{"formula": "Ti3CuRh2", "sg": "P4/mmm", "xc": "PBEsol", "remark": "without LO-TO splitting", "highest-frequency Γ mode without LO–TO splitting [cm-1]": 250}